Calculated properties

Formula  Space group  Theory  Remark  Formation energy from the elements [eV atom⁻¹]
BeMg2P2  P3m1, #156  WC  doubtful: it includes the strain energy of another functional's geometry  -0.5
ordered Al0.75Ga0.25P0.5As0.25Sb0.25  Pmm2, #25  PBEsol  -  -0.3
La2CuSiAl6  P4mm  HSE06  -  -0.5
GeLi2  Cmcm, #63  r2SCAN  -  -0.3
BaLi2PSb  I4mm, #107  PBEsol  -  -0.8
Fe6Ge2SiSn3  Immm, #71  HSE06  -  0.8
SrZn2SnSi  I4mm  PET-OMat-S (machine-learned potential)  -  -0.3
CuLaPtY  Amm2, #38  PBEsol  -  -0.7
Pb4HgSTe4  R3m  HSE06  doubtful: it includes the strain energy of another functional's geometry  -0.4
ordered Mg2PdSn0.5Ge0.5  P-6m2, #187  PBEsol  -  -0.5
Hf3Sc2Zn  P4/mmm  HSE06  -  0.0
CsNaCdO2  C2/m  HSE06  doubtful: it includes the strain energy of another functional's geometry  -1.1